Computed values

compound, symmetry, system, method, remark, isotropic hyperfine coupling constant of ¹⁷⁷Hf [MHz], axial part (A∥ − A_iso)/2 of the ¹⁷⁷Hf hyperfine tensor [MHz]
polar orthorhombic HfO2, Pca2_1, "Ta_Hf-Sc_Hf complex, charge -1, spin 1/2, about C1 symmetry, nucleus: Hf with 7 O at 2.03 to 2.26 Å, 3.41 Å from the atom with the most spin", DD-PBE0 on HSE06 geometries, hardly checked against measurements for such a metal; the electron may be partly the host's own; the isotropic part lacks core polarization, 7.16, -0.30